DFT results

Crystal	Symmetry	Functional	Result
BrCsO4	F-43m	PBEsol	Voigt–Reuss–Hill shear modulus 6.12 GPa; polycrystalline Young's modulus (Hill) 15.61 GPa; elastic tensor component C11 22.06 GPa; elastic tensor component C12 6.36 GPa; elastic tensor component C44 5.18 GPa
CsKAuP	Ama2	PBEsol	Voigt–Reuss–Hill shear modulus 6.56 GPa; polycrystalline Young's modulus (Hill) 17.82 GPa; VRH Poisson's ratio 0.359; polycrystalline P-wave velocity 2.350 km/s; transverse elastic wave velocity in the polycrystal 1.102 km/s
AlN6Sc5	P2/m	PET-OMAD-S (machine-learned potential)	Voigt–Reuss–Hill shear modulus 157.9 GPa; polycrystalline Young's modulus (Hill) 377.2 GPa; VRH Poisson's ratio 0.195; polycrystalline P-wave velocity 9.787 km/s; transverse elastic wave velocity in the polycrystal 6.027 km/s; elastic Debye temperature θD 898.7 K
CdSnS3	Pnma	PBEsol	Voigt–Reuss–Hill shear modulus 20.83 GPa; polycrystalline Young's modulus (Hill) 56.89 GPa; VRH Poisson's ratio 0.366; polycrystalline P-wave velocity 4.393 km/s; transverse elastic wave velocity in the polycrystal 2.022 km/s; elastic Debye temperature θD 244.6 K
SrPbBr4	P4/mmm	PET-OMAD-S (machine-learned potential)	Voigt–Reuss–Hill shear modulus 11.64 GPa; polycrystalline Young's modulus (Hill) 31.28 GPa; elastic tensor component C11 47.86 GPa; elastic tensor component C12 34.15 GPa; elastic tensor component C13 17.65 GPa; elastic tensor component C33 64.82 GPa
NbSi2Ti2	P4/mbm	PET-OMat-S (machine-learned potential)	Voigt–Reuss–Hill shear modulus 96.81 GPa; polycrystalline Young's modulus (Hill) 240.4 GPa; elastic tensor component C11 309.3 GPa; elastic tensor component C12 102.6 GPa; elastic tensor component C13 96.08 GPa; elastic tensor component C33 212.1 GPa
KNa2VO4	I-42m	PET-MAD-S 1.6 (machine-learned potential)	Voigt–Reuss–Hill shear modulus 20.23 GPa; polycrystalline Young's modulus (Hill) 52.97 GPa; elastic tensor component C11 107.6 GPa; elastic tensor component C12 23.79 GPa; elastic tensor component C13 34.43 GPa; elastic tensor component C33 46.21 GPa
Hf2CoSn3	Cmmm	SevenNet-0 (machine-learned potential)	Voigt–Reuss–Hill shear modulus 25.05 GPa; polycrystalline Young's modulus (Hill) 69.38 GPa; VRH Poisson's ratio 0.385; polycrystalline P-wave velocity 3.815 km/s; transverse elastic wave velocity in the polycrystal 1.650 km/s; elastic Debye temperature θD 194.5 K
stannite Cu2Se4SnZn	-	PET-OMAD-S (machine-learned potential)	Voigt–Reuss–Hill shear modulus 24.07 GPa; polycrystalline Young's modulus (Hill) 64.07 GPa; elastic tensor component C11 82.06 GPa; elastic tensor component C12 53.97 GPa; elastic tensor component C13 53.69 GPa; elastic tensor component C33 81.68 GPa
CsNaO2Zn	C2/c	SevenNet-0 (machine-learned potential)	Voigt–Reuss–Hill shear modulus 20.23 GPa; polycrystalline Young's modulus (Hill) 53.45 GPa; VRH Poisson's ratio 0.321; polycrystalline P-wave velocity 3.982 km/s; transverse elastic wave velocity in the polycrystal 2.045 km/s; elastic Debye temperature θD 263.2 K
Pb5SSe3Te	R3m	PET-OMAD-S (machine-learned potential)	Voigt–Reuss–Hill shear modulus 22.42 GPa; polycrystalline Young's modulus (Hill) 58.11 GPa; elastic tensor component C11 76.71 GPa; elastic tensor component C12 25.44 GPa; elastic tensor component C13 40.32 GPa; elastic tensor component C33 61.24 GPa
ZrAg5Ga	P4/mmm	SevenNet-0 (machine-learned potential)	Voigt–Reuss–Hill shear modulus 16.43 GPa; polycrystalline Young's modulus (Hill) 46.33 GPa; elastic tensor component C11 97.28 GPa; elastic tensor component C12 82.25 GPa; elastic tensor component C13 77.43 GPa; elastic tensor component C33 100.2 GPa